First-principles data

| Crystal | Symmetry | Method | Remark | Mixing energy relative to PdAl and RuAl in the Pm-3m structure [meV atom⁻¹] |
|---|---|---|---|---|
| RuPdAl2 | P4/mmm | WC | doubtful: it includes the strain energy of another functional's geometry | -86.34 |